tetragonal YIr4Ga6 (001) (space group I-42m, #121), 4.6 Å film by PBEsol -> surface energy 1.8 J/m2
HfIr2Zn (space group Fm-3m), (110) surface, 8.8 Å film by HSE06 (remark: doubtful: it includes the strain energy of another functional's geometry) -> surface energy 2.4 J/m2
trigonal RuIrPd (11-20) (space group P3m1, #156), 4.1 Å film by LDA (remark: doubtful: it includes the strain energy of another functional's geometry) -> surface energy 3.4 J/m2
monoclinic Au5Cu2 (001) (space group C2/c, #15), 3.6 Å film by HSE06 (remark: doubtful: it includes the strain energy of another functional's geometry) -> surface energy 1.1 J/m2
scheelite lithium yttrium tetrafluoride (001), 5.3 Å film by SevenNet-l3i5+D3(BJ) (machine-learned potential) -> surface energy 0.8 J/m2
MgSnZn2O4 (space group Cm), (010) surface, 5.0 Å film by r2SCAN -> surface energy 0.6 J/m2
monoclinic SrN (strontium mononitride) (space group C2/m, #12), (001) face, 6.6 Å film by r2SCAN -> surface energy 0.6 J/m2
tetragonal Zr4NiGa (101) (space group P4/mcc, #124), 4.1 Å film by PBEsol -> surface energy 1.9 J/m2